Computed values

compound & system & theory & remark & result \\
\hline
amorphous Si3N4 with surface densities of 4.3 NH2 and 4.3 NH per nm² & reaction N-H* + HfI4 → N-HfI3* + HI at a full inhibitor layer of acetic acid (bound by AcOH + NH2* → C2H3O2* + NH3; 4.3 per nm²), at a gas pressure of 10 Pa, in a 1.16 nm² simulation cell & transition-state theory on optB88-vdW//r²SCAN+rVV10 & not checked against measurements; its edge-sharing tetrahedra may be unusually reactive; one patch of a glass that a learned potential made; the slab has a lower form; with estimated vibrations & log10 of the net rate per site in s⁻¹ at 150 °C, ignoring competing reactions -7.1; log10 of the net rate per site in s⁻¹ at 250 °C, ignoring competing reactions -5.4; log10 of the net rate per site in s⁻¹ at 350 °C, ignoring competing reactions -4.9 \\
gas-phase reaction W(CO)5(N2)⁻ (weakly bound complex) → W(CO)4(N2)⁻ + CO & - & ωB97M-V//ωB97X-D3(BJ) & not checked against measurements & D(0 K) 1.12 eV \\
gas-phase dissociation AlMe(OH)2 → Al(OH)2 + CH3 & - & CCSD(T)//ωB97X-D3(BJ) & not checked against measurements & dissociation energy at 0 K 3.60 eV \\
amorphous In-Ga oxide (In:Ga = 1:1) & O atom (bonded to 1 In and 2 Ga; 2.73 Å from the defect) at an O vacancy (charge +2; the missing O was bonded to 3 In and 1 Ga; nearest metals Ga at 2.0 Å, In at 2.3 Å, In at 2.5 Å, In at 2.7 Å and In at 3.3 Å) & HSE06 on r²SCAN geometries & such values missed their lab check; a learned potential made the glass & ¹⁷O quadrupole coupling C_Q (eQV_zz/h) 4.19 MHz \\
reaction HCl* + O* → OH* + Cl* on Si-terminated tetragonal WSi2(112) & - & r²SCAN+rVV10//rev-vdW-DF2 & the same calculation in rev-vdW-DF2 missed its lab check; the surface itself rearranges; a lower minimum lies just before the saddle; the top lies below the separated reactants or products & energy barrier measured from the isolated adsorbed reactants -0.02 eV \\
isolated neutral Al–Sb atom pair & lowest-lying state found, measured from the free-atom dissociation limit & scalar-relativistic CCSD(T) & not checked against measurements & interatomic potential energy U(r) at r = 2 Å 0.270 eV; interatomic potential energy U(r) at r = 2.2 Å -0.933 eV; interatomic potential energy U(r) at r = 2.4 Å -1.492 eV \\
reaction tmeda* → CH3N(CH3)CH2CHN(CH3)CH3* + H* on Si-terminated CoSi2(111) & tmeda: tetramethylethylenediamine & harmonic transition-state theory on r²SCAN+rVV10//rev-vdW-DF2 & the same calculation in rev-vdW-DF2 missed its lab check on barriers & log₁₀ of the forward rate constant kf (s⁻¹) at 200 °C 3.3; log₁₀ of the forward rate constant kf (s⁻¹) at 300 °C 5.0; log₁₀ of the forward rate constant kf (s⁻¹) at 400 °C 6.2; log10 kb (s⁻¹ per site, unit coverages) at 300 °C 2.6; log10 of the reactive sticking probability at 300 °C 0.0 \\
cubic boron arsenide & substitutional Si impurity at the B site & r²SCAN with HSE06 band edges + a hydrogenic model with r²SCAN's band mass & this method missed its lab check & (+/0) level relative to the valence band maximum 1.78 eV; (+/0) level's depth below the conduction band minimum 0.05 eV \\